Simulation summary

Q: What does ωB97M(2)//PBE0-D3(BJ) give for the gas-phase reaction Lu(NMe2)3 → LuH(NMe2)2 + MeN=CH2 (remark: not checked against measurements; the saddle lies below the separated products)?
A: The one-step activation enthalpy at 298 K is 97.8 kJ mol⁻¹.

Task: estimate the CCSD(T)//PBE0-D3(BJ) result for the gas-phase reaction Zn(NHMe)2 → ZnH(NHMe) + HN=CH2 (remark: not checked against measurements).
Answer: one-step activation enthalpy at 298 K 175.9 kJ mol⁻¹

Task: estimate the CCSD(T)//ωB97X-D3(BJ) result for the gas-phase reaction Al(CH3)3 + SiH3OH → Al(OSiH3)(CH3)2 + CH4 (second reactant: a molecular model of a lone silanol, in its smallest model; surface modeled: silica) (remark: not checked against measurements).
Answer: enthalpy of activation at 298 K (singlet pathway, from separated reactants) -22.3 kJ mol⁻¹

Q: What does r2SCAN+rVV10//PBE0-D3(BJ) give for the gas-phase reaction Ta(CH3)3Cl2 → Ta(CH2)(CH3)Cl2 + CH4 (remark: the same calculation in ωB97M-V missed its lab check on main-group barriers)?
A: The ΔH‡(298 K), single step is 151.8 kJ mol⁻¹.

Q: What does PBE0-D3(BJ) give for the gas-phase reaction AlH2Br → AlBr + H2 (remark: the same calculation in ωB97M-V missed its lab check on main-group barriers)?
A: The ΔH‡(298 K), single step is 294.3 kJ mol⁻¹ and the activation entropy ΔS‡ at 298 K, 1 bar, one step is 11 J/(mol K).

Q: What does PBE0-D3(BJ)//ωB97X-D3(BJ) give for the gas-phase reaction HfCpCl3 + Si(OCH3)(OSiH3)3 → Hf(CH3O)CpCl2 + SiCl(OSiH3)3 (second reactant: a molecular model of a methoxy group; surface modeled: silica) (remark: not checked against measurements; another of the model's groups binds in the highest saddle, which may lie too low)?
A: The enthalpy of activation at 298 K (singlet pathway, from separated reactants) is 34.9 kJ mol⁻¹.

Task: estimate the CCSD(T)//ωB97M-V result for the gas-phase reaction AlHMe2 + HF → AlMe2F + H2 (remark: not checked against measurements; the reactants first form a complex; the barrier from the reactants' complex may be much higher).
Answer: single-step enthalpy barrier at 298 K from separated reactants -34.0 kJ mol⁻¹

Q: What does ωB97M(2)//PBE0-D3(BJ) give for the gas-phase reaction ZnMe(nPr) → ZnHMe + propene (remark: not checked against measurements)?
A: The one-step activation enthalpy at 298 K is 185.0 kJ mol⁻¹.

Q: What does r2SCAN-D4//PBE0-D3(BJ) give for the gas-phase reaction SnMe(NMe2)3 → SnHMe(NMe2)2 + MeN=CH2 (remark: not checked against measurements)?
A: The one-step activation enthalpy at 298 K is 210.7 kJ mol⁻¹.

Q: What does PW6B95-D3(BJ)//ωB97X-D3(BJ) give for the gas-phase reaction CH3CH2OH + Si(OH)3(Si(OH)3) → SiH(OH)3 + Si(OH)3(OCH2CH3) (second reactant: a molecular model of an oxygen vacancy, which is an Si-Si bond; surface modeled: silica) (remark: not checked against measurements)?
A: The enthalpy of activation at 298 K (singlet pathway, from separated reactants) is 92.2 kJ mol⁻¹.

Q: What does PW6B95-D3(BJ)//ωB97X-D3(BJ) give for the gas-phase reaction CoCp(CO)2 + Si(NH2)4 → Co(NHSi(NH2)3)(CO)2 + CpH (second reactant: a molecular model of an amino group; surface modeled: silicon nitride) (remark: not checked against measurements; another of the model's groups binds in the highest saddle, which may lie too low)?
A: The Δ‡H at 298 K (triplet PES, referenced to separated reactants) is 132.9 kJ mol⁻¹.

Task: estimate the ωB97M(2)//PBE0-D3(BJ) result for the gas-phase reaction SnMe3(OiPr) → SnMe3(OH) + propene (remark: not checked against measurements).
Answer: one-step activation enthalpy at 298 K 255.9 kJ mol⁻¹

Task: estimate the r2SCAN-D4//ωB97X-D3(BJ) result for the gas-phase abstraction Nb((CH3)3CN)(N(CH3)2)3 + H → Nb((CH3)3CN)(CH3NCH2)(N(CH3)2)2 + H2 (remark: the same calculation in ωB97M-V missed its lab check on activation energies).
Answer: enthalpy of activation at 298 K (doublet pathway, from separated reactants) -19.3 kJ mol⁻¹

Task: estimate the CCSD(T)//PBE0-D3(BJ) result for the gas-phase reaction SiH2Me2 + HF → SiHMe2F + H2 (remark: not checked against measurements; the barrier from the reactants' complex may be much higher).
Answer: single-step enthalpy barrier at 298 K from separated reactants 126.1 kJ mol⁻¹

Task: estimate the rev-vdW-DF2//PBE0-D3(BJ) result for the gas-phase reaction Al(N(CH3)2)2(CH3O) → AlH(N(CH3)2)2 + HCHO (remark: the same calculation in ωB97M-V missed its lab check on main-group barriers; the saddle lies below the separated products).
Answer: ΔH‡(298 K), single step 187.9 kJ mol⁻¹

Q: What does PW6B95-D3(BJ)//ωB97X-D3(BJ) give for the gas-phase oxidative addition Mo(CH2CHCH2)Cp(CO) + HCl → MoH(CH2CHCH2)CpCl(CO) (remark: the same calculation in ωB97M-V missed its lab check on activation energies; part of the path wasn't followed, so the barrier may be higher)?
A: The enthalpy of activation at 298 K (singlet pathway, from separated reactants) is -48.5 kJ mol⁻¹.